Calculated properties

InGa5As4Sb2 (P3m1), Si substituting for Ga (site 5 of 5), 1 in 15 | r2SCAN meta-GGA | unit-cell edge length a: 4.183 Å | lattice parameter c: 20.42 Å | mean dopant-site bond length (CN = 4): 2.529 Å | relative change in volume per atom: 0.191 %
1T-HfTe₂, niobium substituting for hafnium, 1 in 9 | HSE06+D3(BJ) | ΔE_sub: 1.87 eV